- ordered Cd0.5Zn0.5O (P3m1), neutral Cd vacancy (VCd), 36-atom host supercell, chemical potentials taken from the elemental phases: AM05 (remark: doubtful: it includes the strain energy of another functional's geometry) E_form 4.94 eV
- BiSbTe3 (R3m), sheet, 3-layer-thick film: PBE+D3(BJ) (remark: doubtful) electron affinity 4.35 eV